Simulation summary

L21 FeCo2Ge, (110) slab, 6.0 Å film by DFT-PBEsol => surface energy 1.96 J/m2
ScCu2InO4 in P-3m1, N incorporated on the O sublattice (NO) (site 1 of 2), 1 in 16 by DFT-PBEsol => net spin moment of the cell 0.999 μB, largest spin moment on one atom 0.199 μB
beta-Co by DFT-PBEsol (remark: doubtful) => density of states within about 0.2 eV of the Fermi level 2.205 states/eV per atom, mean Fermi velocity 3.085 10⁵ m/s
Bi2Ti4O11 in C2/m, Si substituting for Bi, 1 in 4 by DFT (LDA) (remark: doubtful: it includes the strain energy of another functional's geometry) => substitution energy -0.80 eV
RbAlO2 in Pna21, (010) slab, 4.0 Å film by DFT-PBEsol (remark: doubtful: it includes the strain energy of another functional's geometry) => surface energy 1.14 J/m2
PtPdSi2 in P21/m, (010) slab, 3.6 Å film by DFT-PBEsol (remark: doubtful: it includes the strain energy of another functional's geometry) => surface energy 1.56 J/m2
FePtSi4 in R-3m by PET-OMat-S (machine-learned potential) => elastic constant C44 55.94 GPa, Poisson's ratio (Hill average) 0.363, longitudinal speed of sound in a polycrystal 5.554 km/s, transverse speed of sound in a polycrystal 2.573 km/s, elastic Debye temperature 354.0 K
TaSi2, thin film exposing the (001) face, about 9 Å thick, with Hf for the outermost Ta by DFT-PBE => density of states within about 0.2 eV of the Fermi level 0.527 states/eV per atom
Nb2CN in R-3m, (10-10) slab, 4.5 Å film by DFT-r2SCAN => density of states within about 0.2 eV of the Fermi level 0.589 states/eV per atom
NbWSe4 in P-6m2, neutral Nb vacancy (VNb), 24-atom cell by r2SCAN+D3(BJ) => mean outward shift of the defect site's first shell of neighbours 0.029 Å, largest shift of a host atom 0.082 Å
BiSb3SeTe5 in Cm by DFT-PBE => mean electron mass 0.15 m_e
Sn4PbS3Te2 in R3m, (11-20) slab, 6.5 Å film by DFT-PBE => mean distance to the nearest neighbour 2.697 Å, distance between the film's outermost nuclei 4.481 Å, shortest distance between two atoms 2.425 Å
Pt3SeS5, two-dimensional (2D) nanosheet by DFT-PBE (remark: doubtful) => electron affinity 4.61 eV
AgCuIn2S4 in I-4, (100) slab, 11.2 Å film by PBE+D3(BJ) => ionization energy 4.99 eV
NbVC in P3m1 by DFT-PBEsol => density of states within about 0.2 eV of the Fermi level 0.593 states/eV per atom
SnPbSi3Ge5 in Cm by PET-OMat-S (machine-learned potential) => volume 25.4 Å³/atom
ordered SnSe0.5S1.5 in R-3m by DFT-PBE => elastic Debye temperature 255.1 K
LiCoF4 in P21/c by DFT-HSE06 (remark: not the ground state) => theoretical band gap 2.34 eV
MoSi2-type Au2Al in I4/mmm, (001) slab, 13.1 Å film by DFT-r2SCAN => work function 4.82 eV
Pb3Sn2S4Se in R3m, (11-20) surface, 8.5 Å film by WC => electron affinity 3.32 eV
Mn3FeTe4 in P-3m1, (10-10) slab, 3.5 Å film by optB88-vdW => net moment 1.73 μB/atom
Cd3Hg3S5Se in P3m1 by DFT-r2SCAN (remark: doubtful) => energy of formation -0.49 eV/atom
C in Fd-3m, (111) slab, 16.4 Å film, hydrogen-capped by rSCAN => theoretical band gap 2.98 eV; vs measured: bulk C (diamond, Fd-3m): band gap = 5.4 eV (300 K)
Bi2O2Se in I4/mmm, (101) slab, 7.5 Å film by DFT-PBE => theoretical smallest direct gap 1.861 eV
cubic CsI, (110) slab, 16.5 Å film by PBE+rVV10L (remark: doubtful: it includes the strain energy of another functional's geometry) => surface energy 0.18 J/m2
TaWSSe3 in P3m1, Cl incorporated on the S sublattice (ClS), 1 in 4 by PBE+D3(BJ) => density of states within about 0.4 eV of the Fermi level 0.273 states/eV per atom
ordered Mg0.2Cd0.8Se in R3m by DFT-PBE (remark: doubtful) => mean electronic relative permittivity 7.317, long-wavelength refractive index (mean over directions) 2.705
Al2NiAg in P2/m by DFT-PBEsol => density of states within about 0.4 eV of the Fermi level 0.402 states/eV per atom
HfTiS2Se2 in Pm by DFT (LDA) (remark: doubtful) => density of states within about 0.2 eV of the Fermi level 0.155 states/eV per atom
ordered InSe0.25S0.75 in Pm-3m by PET-MAD-S 1.6 (machine-learned potential) => volume 23.2 Å³/atom
SrLi4CTe in R3m, (11-20) slab, 10.6 Å film by r2SCAN+D3(BJ) (remark: doubtful: the cells may differ in a second way, such as a distortion that only some of them made, so their differences needn't come from the stated change) => ionization energy 2.61 eV
SiGe in Cm, neutral Si-on-Ge antisite (site 3 of 5), 30-atom cell, Ge-rich by rev-vdW-DF2 (remark: doubtful: it includes the strain energy of another functional's geometry) => defect formation energy -0.05 eV